Computed values

When H_i at the fcc Cu asymmetric Σ75 (3 4̄ 0)/(2 1̄1 10) GB (52.2° misorientation) (site ranked 107 of 151 from the most stable by a learned potential, 1.04 solute atoms per nm²) is calculated with PBEsol (remark: not checked against measurements; may depend on the cell's size), the segregation energy relative to the most stable bulk Cu site (negative = bound) is 0.04 eV.